{"formula": "DyCr2Ge2", "sg": "I4/mmm", "xc": "r²SCAN", "Ge 4p electron count per atom (filled states)": 3.1, "normalized first moment of the occupied Ge 4p projected density of states about E_F [eV]": -3.12}
{"formula": "Pt2Cu", "sg": "#63", "xc": "r²SCAN", "Pt 5d electron count per atom (filled states)": 9.0, "normalized first moment of the occupied Pt 5d projected density of states about E_F [eV]": -3.23, "Cu 3d electron count per atom (filled states)": 9.7, "normalized first moment of the occupied Cu 3d projected density of states about E_F [eV]": -2.30}
{"formula": "MnRh3", "sg": "Pm-3m", "xc": "r²SCAN", "Mn 3d electron count per atom (filled states)": 5.5, "normalized first moment of the occupied Mn 3d projected density of states about E_F [eV]": -2.75, "Rh 4d electron count per atom (filled states)": 8.3, "normalized first moment of the occupied Rh 4d projected density of states about E_F [eV]": -2.78}
{"formula": "Sn2TaNbTe4", "sg": "#187", "xc": "r2SCAN+rVV10", "Nb 4d electron count per atom (filled states)": 4.5, "normalized first moment of the occupied Nb 4d projected density of states about E_F [eV]": -2.23, "Te 5s electron count per atom (filled states)": 1.7, "normalized first moment of the occupied Te 5s projected density of states about E_F [eV]": -11.64, "Te 5p electron count per atom (filled states)": 4.2, "normalized first moment of the occupied Te 5p projected density of states about E_F [eV]": -3.27}
{"formula": "Ti2Cr3Mn", "sg": "#166", "xc": "r²SCAN", "Ti 3d electron count per atom (filled states)": 2.8, "normalized first moment of the occupied Ti 3d projected density of states about E_F [eV]": -1.64, "Cr 3d electron count per atom (filled states)": 5.3, "normalized first moment of the occupied Cr 3d projected density of states about E_F [eV]": -1.97, "Mn 3d electron count per atom (filled states)": 5.8, "normalized first moment of the occupied Mn 3d projected density of states about E_F [eV]": -2.28}
{"formula": "C12H12AgK5N2O22S4", "sg": "#2", "xc": "r2SCAN+rVV10", "O 2p electron count per atom (filled states)": 4.8, "VBM-referenced center of mass of the occupied O 2p partial DOS [eV]": -3.63, "N 2p electron count per atom (filled states)": 1.9, "VBM-referenced center of mass of the occupied N 2p partial DOS [eV]": -8.02, "H 1s electron count per atom (filled states)": 0.5, "VBM-referenced center of mass of the occupied H 1s partial DOS [eV]": -6.90}
{"formula": "Sc2Mo2Ge2C", "sg": "#12", "xc": "r²SCAN", "Sc 3d electron count per atom (filled states)": 1.8, "normalized first moment of the occupied Sc 3d projected density of states about E_F [eV]": -2.32, "Mo 4d electron count per atom (filled states)": 5.3, "normalized first moment of the occupied Mo 4d projected density of states about E_F [eV]": -2.88, "Ge 4s electron count per atom (filled states)": 1.3, "normalized first moment of the occupied Ge 4s projected density of states about E_F [eV]": -9.38}
{"formula": "RbTlSnS3", "sg": "Cmcm", "xc": "r2SCAN+rVV10", "Rb 4p electron count per atom (filled states)": 6.0, "VBM-referenced center of mass of the occupied Rb 4p partial DOS [eV]": -10.30, "Tl 6s electron count per atom (filled states)": 1.9, "VBM-referenced center of mass of the occupied Tl 6s partial DOS [eV]": -3.84, "Tl 6p electron count per atom (filled states)": 0.9, "Sn 5s electron count per atom (filled states)": 1.2}
{"formula": "ThPa2O7", "sg": "#166", "xc": "r²SCAN", "Th 6d electron count per atom (filled states)": 1.3, "VBM-referenced center of mass of the occupied Th 6d partial DOS [eV]": -3.36, "Th 5f electron count per atom (filled states)": 0.6, "VBM-referenced center of mass of the occupied Th 5f partial DOS [eV]": -2.03, "Pa 6d electron count per atom (filled states)": 1.5, "VBM-referenced center of mass of the occupied Pa 6d partial DOS [eV]": -3.10}
{"formula": "K3Cu2HP4O14", "sg": "P-1", "xc": "r2SCAN+U", "K 3p electron count per atom (filled states)": 6.0, "VBM-referenced center of mass of the occupied K 3p partial DOS [eV]": -11.06, "Cu 3d electron count per atom (filled states)": 9.2, "VBM-referenced center of mass of the occupied Cu 3d partial DOS [eV]": -2.96, "H 1s electron count per atom (filled states)": 0.4, "VBM-referenced center of mass of the occupied H 1s partial DOS [eV]": -7.86}
{"formula": "MgFe4Al8", "sg": "I4/mmm", "xc": "r²SCAN", "Fe 3d electron count per atom (filled states)": 7.0, "normalized first moment of the occupied Fe 3d projected density of states about E_F [eV]": -2.43, "Al 3p electron count per atom (filled states)": 2.4, "normalized first moment of the occupied Al 3p projected density of states about E_F [eV]": -3.99}
{"formula": "Sc4PdGaAl2", "sg": "R-3m", "xc": "r²SCAN", "Ga 4p electron count per atom (filled states)": 2.5, "normalized first moment of the occupied Ga 4p projected density of states about E_F [eV]": -2.79, "Al 3p electron count per atom (filled states)": 2.5, "normalized first moment of the occupied Al 3p projected density of states about E_F [eV]": -2.45}
{"formula": "LaZn12", "sg": "#139", "xc": "r²SCAN", "La 5d electron count per atom (filled states)": 3.5, "normalized first moment of the occupied La 5d projected density of states about E_F [eV]": -2.20, "La 4f electron count per atom (filled states)": 0.2, "normalized first moment of the occupied La 4f projected density of states about E_F [eV]": -1.86, "Zn 3d electron count per atom (filled states)": 10, "normalized first moment of the occupied Zn 3d projected density of states about E_F [eV]": -7.74}
{"formula": "Mg8Rh4B", "sg": "#227", "xc": "r²SCAN", "Rh 4d electron count per atom (filled states)": 8.9, "normalized first moment of the occupied Rh 4d projected density of states about E_F [eV]": -2.40, "B 2p electron count per atom (filled states)": 2.4, "normalized first moment of the occupied B 2p projected density of states about E_F [eV]": -4.82}
{"formula": "Ta3Mo2Pt", "sg": "#123", "xc": "r²SCAN", "Ta 5d electron count per atom (filled states)": 3.8, "normalized first moment of the occupied Ta 5d projected density of states about E_F [eV]": -2.66, "Mo 4d electron count per atom (filled states)": 5.4, "normalized first moment of the occupied Mo 4d projected density of states about E_F [eV]": -2.27, "Pt 5d electron count per atom (filled states)": 8.8, "normalized first moment of the occupied Pt 5d projected density of states about E_F [eV]": -4.48}
{"formula": "Co3Pt", "sg": "Pmmn", "xc": "r²SCAN", "Co 3d electron count per atom (filled states)": 7.7, "normalized first moment of the occupied Co 3d projected density of states about E_F [eV]": -2.70, "Pt 5d electron count per atom (filled states)": 9.0, "normalized first moment of the occupied Pt 5d projected density of states about E_F [eV]": -4.06}
{"formula": "MgAu2Al", "sg": "#123", "xc": "r²SCAN", "Au 5d electron count per atom (filled states)": 9.7, "normalized first moment of the occupied Au 5d projected density of states about E_F [eV]": -5.61, "Al 3p electron count per atom (filled states)": 2.7, "normalized first moment of the occupied Al 3p projected density of states about E_F [eV]": -4.42}
{"formula": "Ba3MnFe2O8", "sg": "#164", "xc": "r2SCAN+U", "O 2p electron count per atom (filled states)": 5.2, "VBM-referenced center of mass of the occupied O 2p partial DOS [eV]": -2.29}
{"formula": "CaYAuIn", "sg": "P4mm", "xc": "r²SCAN", "Y 4d electron count per atom (filled states)": 2.1, "normalized first moment of the occupied Y 4d projected density of states about E_F [eV]": -2.41, "Au 5d electron count per atom (filled states)": 9.7, "normalized first moment of the occupied Au 5d projected density of states about E_F [eV]": -4.85, "In 5s electron count per atom (filled states)": 1.4, "normalized first moment of the occupied In 5s projected density of states about E_F [eV]": -5.35}
{"formula": "InPF6", "sg": "#166", "xc": "r²SCAN", "F 2p electron count per atom (filled states)": 5.5, "VBM-referenced center of mass of the occupied F 2p partial DOS [eV]": -4.36}
{"formula": "Ca3ScIn4", "sg": "P4/mmm", "xc": "r²SCAN", "Sc 3d electron count per atom (filled states)": 1.8, "normalized first moment of the occupied Sc 3d projected density of states about E_F [eV]": -1.60, "In 5s electron count per atom (filled states)": 1.5, "normalized first moment of the occupied In 5s projected density of states about E_F [eV]": -5.45, "In 5p electron count per atom (filled states)": 2.7, "normalized first moment of the occupied In 5p projected density of states about E_F [eV]": -1.85}
{"formula": "Ca4BiNTe", "sg": "#63", "xc": "r2SCAN+rVV10", "Te 5s electron count per atom (filled states)": 1.8, "VBM-referenced center of mass of the occupied Te 5s partial DOS [eV]": -11.46, "Te 5p electron count per atom (filled states)": 5.3, "VBM-referenced center of mass of the occupied Te 5p partial DOS [eV]": -3.15}
{"formula": "Au3ZnGa2", "sg": "#59", "xc": "r²SCAN", "Au 5d electron count per atom (filled states)": 9.6, "normalized first moment of the occupied Au 5d projected density of states about E_F [eV]": -5.16, "Zn 3d electron count per atom (filled states)": 10, "normalized first moment of the occupied Zn 3d projected density of states about E_F [eV]": -7.64, "Ga 4s electron count per atom (filled states)": 1.4, "normalized first moment of the occupied Ga 4s projected density of states about E_F [eV]": -6.47}
{"formula": "Sr2Pd5Cu2Bi", "sg": "P4/mbm", "xc": "r²SCAN", "Pd 4d electron count per atom (filled states)": 9.5, "normalized first moment of the occupied Pd 4d projected density of states about E_F [eV]": -2.66, "Cu 3d electron count per atom (filled states)": 9.8, "normalized first moment of the occupied Cu 3d projected density of states about E_F [eV]": -2.63, "Bi 6s electron count per atom (filled states)": 1.8, "normalized first moment of the occupied Bi 6s projected density of states about E_F [eV]": -11.10}
{"formula": "ScVF7", "sg": "Cmcm", "xc": "r2SCAN+U", "Sc 3d electron count per atom (filled states)": 0.9, "VBM-referenced center of mass of the occupied Sc 3d partial DOS [eV]": -4.68, "V 3d electron count per atom (filled states)": 2.7, "VBM-referenced center of mass of the occupied V 3d partial DOS [eV]": -3.99, "F 2p electron count per atom (filled states)": 5.5, "VBM-referenced center of mass of the occupied F 2p partial DOS [eV]": -3.87}
{"formula": "KAuBrCl2", "sg": "C2/m", "xc": "r2SCAN+rVV10", "K 3p electron count per atom (filled states)": 6.0, "VBM-referenced center of mass of the occupied K 3p partial DOS [eV]": -12.30, "Au 5d electron count per atom (filled states)": 9.3, "VBM-referenced center of mass of the occupied Au 5d partial DOS [eV]": -2.85, "Br 4p electron count per atom (filled states)": 5.5, "VBM-referenced center of mass of the occupied Br 4p partial DOS [eV]": -1.63}
{"formula": "MnZr4Te8", "sg": "#12", "xc": "r2SCAN+rVV10", "Mn 3d electron count per atom (filled states)": 5.5, "normalized first moment of the occupied Mn 3d projected density of states about E_F [eV]": -3.58, "Zr 4d electron count per atom (filled states)": 3.0, "normalized first moment of the occupied Zr 4d projected density of states about E_F [eV]": -2.93, "Te 5s electron count per atom (filled states)": 1.8, "normalized first moment of the occupied Te 5s projected density of states about E_F [eV]": -11.58}
{"formula": "C3H10N2TeZn", "sg": "#57", "xc": "r2SCAN+rVV10", "C 2p electron count per atom (filled states)": 2.9, "VBM-referenced center of mass of the occupied C 2p partial DOS [eV]": -6.02, "Te 5s electron count per atom (filled states)": 1.9, "VBM-referenced center of mass of the occupied Te 5s partial DOS [eV]": -9.72, "Te 5p electron count per atom (filled states)": 5.2, "VBM-referenced center of mass of the occupied Te 5p partial DOS [eV]": -0.80}
{"formula": "Rb3Fe2H9", "sg": "#194", "xc": "r²SCAN", "Rb 4p electron count per atom (filled states)": 6.0, "VBM-referenced center of mass of the occupied Rb 4p partial DOS [eV]": -11.38, "Fe 3d electron count per atom (filled states)": 6.8, "VBM-referenced center of mass of the occupied Fe 3d partial DOS [eV]": -1.99, "H 1s electron count per atom (filled states)": 1.3, "VBM-referenced center of mass of the occupied H 1s partial DOS [eV]": -3.52}
{"formula": "AgCoS2", "sg": "#160", "xc": "r²SCAN", "Ag 4d electron count per atom (filled states)": 9.8, "VBM-referenced center of mass of the occupied Ag 4d partial DOS [eV]": -3.86, "Co 3d electron count per atom (filled states)": 7.6, "VBM-referenced center of mass of the occupied Co 3d partial DOS [eV]": -1.69, "S 3p electron count per atom (filled states)": 4.6, "VBM-referenced center of mass of the occupied S 3p partial DOS [eV]": -3.76}
{"formula": "Ni3Nb(PO4)4", "sg": "#6", "xc": "r2SCAN+U", "Ni 3d electron count per atom (filled states)": 8.1, "normalized first moment of the occupied Ni 3d projected density of states about E_F [eV]": -3.02, "Nb 4d electron count per atom (filled states)": 2.5, "normalized first moment of the occupied Nb 4d projected density of states about E_F [eV]": -5.81, "P 3p electron count per atom (filled states)": 1.0, "normalized first moment of the occupied P 3p projected density of states about E_F [eV]": -5.83}
{"formula": "C13H17NO3", "sg": "#2", "xc": "r2SCAN+rVV10", "N 2p electron count per atom (filled states)": 3.7, "VBM-referenced center of mass of the occupied N 2p partial DOS [eV]": -6.59}